Calculated properties

Fe2Co3Ge [P-3m1], compare: mixture | LDA | LDA equilibrium volume: 10.74 Å^3/atom | E_form calculated within the LDA: -0.058 eV atom⁻¹ | maximum atomic moment m_max within the LDA: 2.60 Bohr magnetons